formula	space group	case	method	remark	result
interstitial Ru in amorphous La2Hf2O7	-	defect charge 0, energetically preferred site of each cell, arithmetic mean over cells	r2SCAN	not checked against measurements; a learned potential made the glass	insertion energy relative to bulk Ru 2.91 eV; E_sol (ref. free Ru atom) -3.37 eV
Ti2CN	I41/amd	Cr interstitial defect (Cr_i), atomically ordered alloy	optB86b-vdW on r²SCAN geometries	not checked against measurements	heat of solution of Cr from bulk chromium 6.89 eV
Ni2Si (dinickel silicide)	Pnma	Os interstitial defect (Os_i)	RPBE on r²SCAN geometries	not checked against measurements; it pushes an atom of Ni off its site	heat of solution of Os from bulk osmium 3.38 eV
an extra Mn atom in amorphous HfSiO4	-	charge +2, Fermi level at mid-gap, mean over cells' lowest sites	r2SCAN	not checked against measurements; a learned potential made the glass	insertion energy relative to bulk Mn -1.01 eV; E_sol (ref. free Mn atom) -4.23 eV
porous organosilicate glass (SiCOH) with two methyl groups to three Si (modelled as Si27C18O45H54)	-	one NO molecule, at one cell's lowest site, centred 2.82 Å from the nearest atom of the undisturbed glass, closest contact N to H 2.67 Å	rev-vdW-DF2 on r²SCAN+rVV10 geometries	not checked against measurements; the glass is a bond-switching model; the search can miss sites where the gas takes an electron or reacts	ΔE_sol (free gas → dissolved state, negative if exothermic) -0.24 eV
NbSi2 (niobium disilicide)	P6222	substitutional Co impurity at the Si site (Co_Si)	PBEsol on r²SCAN geometries	not checked against measurements	defect formation energy of dissolved Co, chemical potentials fixed by bulk Co and bulk Si 1.59 eV
TaN (tantalum(III) nitride)	P-62m	bromine trapped by the tantalum vacancy, lowest-energy Ta site, Br coordinated by 6 N and 1 Ta, vacancy formation energy included, Br referenced to Br2 gas and Ta to the pure element	PBEsol on rescaled r²SCAN geometries	not checked against measurements	solution energy E_sol excluding zero-point energy 6.65 eV; solution energy including r2SCAN zero-point energy 6.67 eV
WN	Pm-3m	Bi on N's site, rich limits set by the pure elements or spontaneous vacancies, ignoring other compounds	RPBE on r²SCAN geometries	not checked against measurements	solution energy of Bi under W-rich conditions, relative to bulk Bi 8.44 eV; solution energy of Bi under N-rich conditions, relative to bulk Bi 8.91 eV
interstitial Rh in amorphous As2Se3	-	charge state +1, EF at midgap, averaged over the lowest-energy site of each cell	HSE06 on r²SCAN geometries	not checked against measurements; a learned potential made the glass; the guest binds to a flaw of the glass in some cells	E_sol (ref. free Rh atom) -5.16 eV
TiB2 (titanium diboride)	P6/mmm	substitutional Cd impurity at the Ti site (Cd_Ti), chemical-potential range limited by precipitation of the pure elements or by vacancies forming spontaneously, without other compounds as competing phases	RPBE on r²SCAN geometries	not checked against measurements; may not be converged with the cell's size	solution energy of Cd under Ti-rich conditions, relative to bulk Cd 6.69 eV; solution energy of Cd under B-rich conditions, relative to bulk Cd 3.58 eV
Nb2N (niobium subnitride)	P-31m	substitutional In impurity at the Nb site (In_Nb), chemical-potential range limited by precipitation of the pure elements or by vacancies forming spontaneously, without other compounds as competing phases	PBEsol on r²SCAN geometries	not checked against measurements	solution energy of In under Nb-rich conditions, relative to bulk In 2.99 eV; solution energy of In under N-rich conditions, relative to bulk In 1.38 eV
RuSi (ruthenium monosilicide)	Pm-3m	substitutional Pd impurity at the Ru site (Pd_Ru)	r2SCAN	not checked against measurements; may not be converged with the cell's size	defect formation energy of dissolved Pd, chemical potentials fixed by bulk Pd and bulk Ru 1.75 eV
single Ca atom inserted into the a-Si:H network at 10 at.% H	-	charge state +2, EF at midgap, averaged over the lowest-energy site of each cell	r²SCAN+rVV10 on r²SCAN geometries	not checked against measurements; a learned potential made the glass; the glass settled further in some cells	insertion energy relative to bulk Ca -1.52 eV; E_sol (ref. free Ca atom) -3.75 eV
NiSi2 (nickel disilicide)	Fm-3m	substitutional Cr impurity at the Si site (Cr_Si)	optB86b-vdW on r²SCAN geometries	not checked against measurements	defect formation energy of dissolved Cr, chemical potentials fixed by bulk Cr and bulk Si 0.49 eV
an extra Mg atom in amorphous silicon oxycarbide with 9% C and no H	-	charge 0, mean over cells' lowest sites	DD-PBE0 on r²SCAN geometries	not checked against measurements; the glass is a bond-switching model	E_sol (ref. free Mg atom) -1.91 eV
an extra Ni atom in amorphous HfAl2O5	-	charge +1, Fermi level at mid-gap, mean over cells' lowest sites	r²SCAN+rVV10 on r²SCAN geometries	not checked against measurements; a learned potential made the glass; the glass settled further in some cells	insertion energy relative to bulk Ni 1.02 eV; E_sol (ref. free Ni atom) -3.83 eV